DFT results

| Compound | Space group | System | Functional | Formation energy from the elements [eV atom⁻¹] |
|---|---|---|---|---|
| AlGeNO2 | Imma | - | SevenNet-l3i5+D3(BJ) (machine-learned potential) | -1.33 |
| trigonal Cr1 Cs2 H6 Li1 | P3̄m1 | spins ferromagnetic | LDA | -0.32 |
| orthorhombic ordered Cd₀.₂Mg₀.₈Se₀.₂Te₀.₈ | Imm2 | - | r2SCAN | -1.02 |
| monoclinic Ge1 Mg2 Pb3 Sn2 Te8 | C2/m | - | PET-MAD-S 1.6 (machine-learned potential) | -0.48 |
| orthorhombic As1 Ba1 Cl1 Pb1 | Pmm2 | - | BEEF-vdW | -1.13 |
| hexagonal Co1 Hf3 Sb2 Sc3 | P6̄2m | - | rSCAN | -0.60 |
| rhombohedral Be2 F8 K2 Sr1 | R3̄m | - | SevenNet-0+D3(BJ) (machine-learned potential) | -3.36 |
| monoclinic Ge1 Pb3 S1 Se2 Te1 | C2/m | - | r2SCAN | -0.46 |